Simulation summary

compound	symmetry	functional	formation energy [eV/atom]
Fr5HBr4	I4/m	r2SCAN meta-GGA	-1.66